CuGaW2O8 (P2), -3% uniaxial strain along [100] by DFT (PBE) => calculated minimum direct band gap 0.533 eV
As3BiSeTe5 (Cm, No. 8) by HSE06+D3(BJ)-ATM (remark: doubtful: the step to a band edge, which was taken from another method's bands, may not hold here) => calculated minimum direct band gap 0.563 eV
Al3La3N2O6 (Cm, No. 8), under uniaxial strain of +2.4% in the [001] direction, other dimensions fixed by DFT (PBEsol) => calculated minimum direct band gap 2.417 eV
GaN3ScY (P3m1, No. 156) by DFT (PBE) => calculated minimum direct band gap 1.830 eV